{"compound": "FePd₁₂Ga₃", "space_group": "No. 123", "method": "DFT-r2SCAN", "electric field gradient V_zz at Fe [×10²¹ V/m²]": -0.13, "(V_xx − V_yy)/V_zz at the Fe site": 0.00}
{"compound": "YCu₂Sn₂", "space_group": "No. 11", "method": "DFT-r2SCAN", "electric field gradient V_zz at Y [×10²¹ V/m²]": 2.29, "(V_xx − V_yy)/V_zz at the Y site": 0.34}
{"compound": "Co₄Rh", "space_group": "No. 87", "method": "DFT-r2SCAN", "electric field gradient V_zz at Co [×10²¹ V/m²]": -0.59, "(V_xx − V_yy)/V_zz at the Co site": 0.35, "absolute value of the nuclear quadrupole coupling constant of cobalt [MHz]": 5.94, "highest nuclear quadrupole resonance frequency of cobalt [MHz]": 1.26, "electric field gradient V_zz at Rh [×10²¹ V/m²]": 1.08, "(V_xx − V_yy)/V_zz at the Rh site": 0.00}
{"compound": "Pa₂N₃H", "space_group": "No. 12", "method": "DFT-r2SCAN", "electric field gradient V_zz at H [×10²¹ V/m²]": -0.066, "(V_xx − V_yy)/V_zz at the H site": 0.50, "absolute value of the nuclear quadrupole coupling constant of hydrogen [MHz]": 0.0046, "highest nuclear quadrupole resonance frequency of hydrogen [MHz]": 0.004}